A Cr atom (in C5CrO5; bonded to 5 C, and to 2 Cu of the surface) of reacted Cr(CO)6 (split into C5CrO5 (on Cu) and CO (on Cu)) on clean Cu(111) (adsorbed at a surface density of 1.14 × 10¹⁴ per cm²) was studied in r2SCAN+rVV10 (remark: other products may be lower), where its shortest bond length Cr-C equals 1.84 Å, its longest bond length Cr-C equals 1.92 Å, its bond length Cr-Cu (to the surface) equals 2.57 Å and its height above the adsorbate-free surface's top heavy atom equals 2.2 Å.